Crystal, Symmetry, System, Method, Remark, Effective mass of electrons [mₑ]
HfSrO3, "R3m, rhombohedral", -, PBEsol, doubtful, 0.48
ordered Mg0.375Zn0.625O, "Pm, monoclinic", "+2% uniaxial strain along [001], other dimensions held", PBEsol, -, 0.23
Hg3PbSe2Te2, "Cm, monoclinic", -, GLLB-SC, -, 0.16
GaBi2ScO6, "R3, rhombohedral", -, PBE, -, 0.62
ZrBaO3, "I4/mcm, tetragonal", -, PBEsol, -, 0.50
Hf2GeSiO8, "Pm, monoclinic", -, PBE, -, 0.47
ordered Sn0.1Si0.9, "I-4, tetragonal", -, GFN1-xTB (tight binding), doubtful, 0.40
ScGaY2N4, "P3m1, trigonal", at 3 GPa, PBE, -, 0.31